| Formula | Symmetry | Functional | Remark | Result |
|---|---|---|---|---|
| Li$_{4}$CdN$_{2}$ | R$\bar{3}$m | PBEsol | - | m$_{h}$* (harmonic average over directions) 1.149 m_0; Hill-averaged shear modulus G$_{H}$ 43.20 GPa; E$_{VRH}$ 106.5 GPa; c$_{11}$ 120.5 GPa; c$_{12}$ 24.59 GPa |
| Sr$_{3}$BiBr$_{3}$ | Pm$\bar{3}$m | TASK | - | m$_{h}$* (harmonic average over directions) 0.428 m_0 |
| TiPb$_{2}$O$_{6}$ | P$\bar{3}$1m | r²SCAN | - | m$_{h}$* (harmonic average over directions) 0.850 m_0 |
| Be$_{4}$CdZn$_{3}$Se$_{8}$ | P3m1 | HLE16 | - | m$_{h}$* (harmonic average over directions) 0.764 m_0 |
| Ba2RuInO6 | Fm-3m | TASK | not the ground state; doubtful | m$_{h}$* (harmonic average over directions) 2.252 m_0 |
| Cs$_{2}$AuSb | Cmcm | rMS-RPBEl | - | m$_{h}$* (harmonic average over directions) 1.277 m_0 |
| Ba$_{2}$SiSe$_{5}$ | Cm | optB88-vdW | - | m$_{h}$* (harmonic average over directions) 0.734 m_0 |
| Sr$_{4}$Y$_{3}$Sc$_{5}$O$_{16}$ | Pm | r²SCAN | - | m$_{h}$* (harmonic average over directions) 2.186 m_0; maximum zone-centre vibrational frequency of the computational cell 647.0 1/cm; SrY$_{2}$O$_{4}$–SrSc$_{2}$O$_{4}$ mixing energy (Pnma endmembers as reference) 19.36 meV atom⁻¹ |